[RPBE] O-vacancy defect near the interface of an amorphous SiO2 film on amorphous InGaZnO4 (model #2), 5.3 Å into the amorphous SiO2 from interface 2, total charge 0, reaction: Si-Si + H2 → Si-H + H-Si (remark: one path at one site in one model; may include a change elsewhere in the stack; not checked against measurements): ETS − EIS = 1.57 eV, reverse activation energy = 3.19 eV, energy of the final state relative to the initial state = -1.62 eV
[RPBE] host In-O bond close to the interface of an amorphous HfO2 film on amorphous In3GaZn2O8, 2.3 Å into the amorphous In3GaZn2O8 from interface 1, total charge 0, reaction: among the atoms of In-O + HF, a step that breaks O-H and forms O-H (remark: one path at one site in one model; a more direct path may be much lower; not checked against measurements): ETS − EIS = 1.43 eV, reverse activation energy = 1.09 eV
[HISS] N-Si2 dangling bond near the polar GaN/Si3N4 interfaces, 5.5 Å into the amorphous Si3N4 from interface 1, the Ga face, (0001), of GaN against Si3N4, total charge 0, reaction: N• + H2 → N-H + H (remark: one path at one site in one model; an end point may not be fully relaxed; more than one step, with one saddle converged; not checked against measurements): ETS − EIS = 0.11 eV
[HISS] Si dangling bond back-bonded to two Si atoms and one O atom near the interface of the HfO2/nitrided SiO2/Si(001) stack, 0.4 Å into the Si from interface 1, the upper (001) face of Si against SiO2, total charge 0, reaction: Si• + H2 → Si-H + H (remark: one path at one site in one model; the released atom ends up bonded, not free; the same calculation in HSE06 missed its lab check): ETS − EIS = 0.86 eV